Simulation summary

| compound | symmetry | system | functional | remark | hole effective mass (harmonic mean over directions) [m_0] |
|---|---|---|---|---|---|
| rock-salt barium monotelluride | - | - | rSCAN | - | 0.408 |
| w-boron nitride | - | - | mBJ | - | 0.715 |
| tetragonal AlBN₂ | P-4m2 | - | DFT (PBE) | doubtful | 0.714 |
| hexagonal LiNbO₂ (lithium niobite) | P6₃/mmc | under 16 GPa pressure | vdW-DF-cx | - | 0.611 |